DFT results

HSE06@PBE predicts that pyrochlore In2Si2O7 (with the lattice vectors of In2Ge2O7) has a calculated energy gap of 2.9 eV.

GGA-PBE gives VMoN2 [P-6m2, #187] an atomic volume of 9 Å3/atom.

GGA-PBEsol gives La2BiScO6 [P4/mmm, #123] a ΔEf of -2.5 eV atom⁻¹.

DFT-LDA predicts that cubic perovskite BaTiO3 has a ΔEf of -3.5 eV atom⁻¹. When BaTiO3 (P4mm) is measured, the formation enthalpy is -1659.8 kJ/mol (298 K).

PET-MAD-S 1.6 (machine-learned potential) gives LiNbS3 [R3c, #161] a ΔEf of -1.1 eV atom⁻¹.

RPBE predicts that rock-salt TiC [Fm-3m, #225] has a ΔEf of -0.9 eV atom⁻¹. Measurements on it find a formation enthalpy of -185 kJ/mol (NaCl type, 298 K).

GGA-PBEsol gives YN [P63/mmc] (started as wurtzite) a total energy with respect to the NaCl-type structure of 124.7 meV/atom.

GGA-PBE gives Sr2TiNbO6 [P4/mmm, #123] a ΔEf of -3.0 eV atom⁻¹.